Q: What does r²SCAN give for an O atom (bonded to 3 In and 1 Zn; to 2 In, 1 Ga and 1 Zn without the defect; 2.05 Å from the defect) at an O vacancy (charge +2; the missing O was bonded to 3 In; nearest metals In at 2.1 Å, In at 2.2 Å, In at 2.2 Å, Zn at 3.0 Å and In at 3.2 Å) in am-InGaZnO4 (remark: such values missed their lab check; a learned potential made the glass)?
A: The quadrupole coupling C_Q of ¹⁷O is 2.54 MHz and the field-gradient asymmetry η is 0.67.